{"compound": "oxygen vacancy (V_O) in amorphous indium gallium zinc oxide with In:Ga:Zn = 2:1:2", "system": "EF − E_CBM = 0, Δμ = 0 with respect to ½O2", "method": "r2SCAN meta-GGA", "remark": "a learned potential made the glass; not checked against measurements; some of its traps are shallow in r2SCAN, and may ionise in a larger cell", "σ of the defect formation energy E^f over all sampled sites for q = 0 [eV]": 0.35}
{"compound": "O interstitial defect in amorphous InGaZnO4, cooling rate = 270 K/ps", "system": "EF − E_CBM = 0, Δμ = 0 with respect to ½O2", "method": "HISS", "remark": "a learned potential made the glass; not checked against measurements, and a related check on crystals missed", "σ of the defect formation energy E^f over all sampled sites for q = 0 [eV]": 0.24, "σ of the defect formation energy E^f over all sampled sites for q = -2 [eV]": 0.42}
{"compound": "an O vacancy in amorphous In-Ga oxide (In:Ga = 1:1)", "system": "Fermi level at the conduction band minimum, against ½O2", "method": "HSE06 (relaxed in HSE06)", "remark": "a learned potential made the glass; not checked against measurements", "σ of the defect formation energy E^f over all sampled sites for q = +2 [eV]": 0.76}
{"compound": "H_i defect in amorphous In-Ga-Zn oxide, cation ratio In:Ga:Zn = 3:1:2", "system": "EF − E_CBM = 0, Δμ = 0 with respect to ½H2", "method": "DD-PBE0", "remark": "a learned potential made the glass; not checked against measurements; some of its traps are shallow in r2SCAN, and may ionise in a larger cell", "σ of the defect formation energy E^f over all sampled sites for q = -1 [eV]": 0.48}
{"compound": "interstitial H in amorphous Ga-Zn oxide (Ga:Zn = 2:1)", "system": "Fermi level at the conduction band minimum, against ½H2", "method": "HSE06 hybrid DFT", "remark": "a learned potential made the glass; not checked against measurements", "σ of the defect formation energy E^f over all sampled sites for q = +1 [eV]": 0.24, "σ of the defect formation energy E^f over all sampled sites for q = -1 [eV]": 0.39, "std. dev. of ΔEf among defect sites (charge state -1, only hydride sites kept at -1) [eV]": 0.36}
{"compound": "interstitial F in non-crystalline In-Zn oxide of metal ratio In:Zn = 2:1", "system": "EF − E_CBM = 0, Δμ = 0 with respect to ½F2", "method": "HSE06 hybrid DFT", "remark": "a learned potential made the glass; not checked against measurements", "σ of the defect formation energy E^f over all sampled sites for q = -1 [eV]": 0.29}
{"compound": "interstitial Cl in amorphous In-Zn oxide (In:Zn = 1:1)", "system": "Fermi level at the conduction band minimum, against ½Cl2", "method": "HSE06 (relaxed in HSE06)", "remark": "a learned potential made the glass; not checked against measurements", "σ of the defect formation energy E^f over all sampled sites for q = -1 [eV]": 0.35}
{"compound": "interstitial O in non-crystalline In-Ga oxide of metal ratio In:Ga = 1:5", "system": "EF − E_CBM = 0, Δμ = 0 with respect to ½O2", "method": "HSE06 (relaxed in HSE06)", "remark": "a learned potential made the glass; not checked against measurements, and a related check on crystals missed", "σ of the defect formation energy E^f over all sampled sites for q = 0 [eV]": 0.14, "σ of the defect formation energy E^f over all sampled sites for q = -1 [eV]": 0.30, "σ of the defect formation energy E^f over all sampled sites for q = -2 [eV]": 0.42}
{"compound": "interstitial H in amorphous In-Ga-Zn oxide (In:Ga:Zn = 3:1:1)", "system": "Fermi level at the conduction band minimum, against ½H2", "method": "HSE06 hybrid DFT", "remark": "a learned potential made the glass; not checked against measurements", "σ of the defect formation energy E^f over all sampled sites for q = +1 [eV]": 0.22, "std. dev. of ΔEf among defect sites (charge state -1, only hydride sites kept at -1) [eV]": 0.25}
{"compound": "interstitial F in amorphous In-Ga-Zn oxide (In:Ga:Zn = 5:1:6)", "system": "Fermi level at the conduction band minimum, against ½F2", "method": "DD-PBE0", "remark": "a learned potential made the glass; not checked against measurements", "σ of the defect formation energy E^f over all sampled sites for q = -1 [eV]": 0.27}
{"compound": "N on O's site in amorphous In-Ga oxide (In:Ga = 2:1)", "system": "Fermi level at the conduction band minimum, against ½N2 and ½O2", "method": "r2SCAN meta-GGA", "remark": "a learned potential made the glass; not checked against measurements, and a related check on crystals missed", "σ of the defect formation energy E^f over all sampled sites for q = +1 [eV]": 0.56, "σ of the defect formation energy E^f over all sampled sites for q = -1 [eV]": 0.21}
{"compound": "F on O's site in amorphous In-Ga-Zn oxide (In:Ga:Zn = 1:3:6)", "system": "Fermi level at the conduction band minimum, against ½F2 and ½O2", "method": "HSE06 (relaxed in HSE06)", "remark": "a learned potential made the glass; not checked against measurements; some of its traps are shallow in r2SCAN, and may ionise in a larger cell", "σ of the defect formation energy E^f over all sampled sites for q = -1 [eV]": 0.37}
{"compound": "Cl occupying the oxygen site in amorphous 1:2:1 In-Ga-Zn oxide", "system": "Fermi level at the CB minimum, reservoirs ½Cl2 and ½O2", "method": "HSE06 (relaxed in HSE06)", "remark": "a learned potential made the glass; not checked against measurements", "σ of the defect formation energy E^f over all sampled sites for q = +1 [eV]": 0.54}
{"compound": "Cl_O defect in a-Ga-Zn-O (Ga/Zn = 1/5)", "system": "Fermi level at the CB minimum, reservoirs ½Cl2 and ½O2", "method": "HSE06 (relaxed in HSE06)", "remark": "a learned potential made the glass; not checked against measurements", "σ of the defect formation energy E^f over all sampled sites for q = +1 [eV]": 0.62}
{"compound": "interstitial O in non-crystalline In-Ga oxide of metal ratio In:Ga = 1:2", "system": "EF − E_CBM = 0, Δμ = 0 with respect to ½O2", "method": "DD-PBE0", "remark": "a learned potential made the glass; not checked against measurements, and a related check on crystals missed", "σ of the defect formation energy E^f over all sampled sites for q = 0 [eV]": 0.29, "σ of the defect formation energy E^f over all sampled sites for q = -2 [eV]": 0.34}
{"compound": "F_i defect in amorphous In-Ga-Zn oxide, cation ratio In:Ga:Zn = 5:1:3", "system": "EF − E_CBM = 0, Δμ = 0 with respect to ½F2", "method": "HSE06 (relaxed in HSE06)", "remark": "a learned potential made the glass; not checked against measurements", "σ of the defect formation energy E^f over all sampled sites for q = -1 [eV]": 0.29}